At the LAK on r²SCAN geometries level, an In atom (bonded to 6 O; 3.54 Å from the defect) at interstitial H (charge -1; as a hydroxyl; nearest metals Zn at 2.6 Å, In at 2.7 Å, In at 2.7 Å, In at 2.7 Å and In at 2.9 Å) in amorphous InGaZnO4 (cooled at 270 K/ps) (remark: such values missed their lab check, which had only other elements; a learned potential made the glass; it may ionize in a larger cell; metals trap two of the electrons, and in HSE06 such forms are almost never as stable as charge +1) shows a ¹¹⁵In C_Q of -96 MHz.